Calculated properties

[BLYP] ZrHfGe₂O₈ (space group I-4), Ga substitutional on Ge (site 2 of 2), 12.5% Ga: theoretical largest spacing between adjacent energy levels near the Fermi level = 3.887 eV, theoretical E_LUMO − E_HOMO = 0.000 eV
[PBEsol] Ga4AlP4As (space group R3m), (11-20) surface, 7.8 Å film: ionization potential (IP) = 5.35 eV
[PBE] hafnium zirconium nitride HfZr₂N₃ (space group Immm), (001) surface plane, 19.4 Å film: density of states within about 0.2 eV of the Fermi energy = 0.417 states/eV per atom
[r2SCAN+D3(BJ)] Cs₂BrI (space group P4/mmm) (remark: doubtful): mh* (harmonic average over directions) = 1.262 m0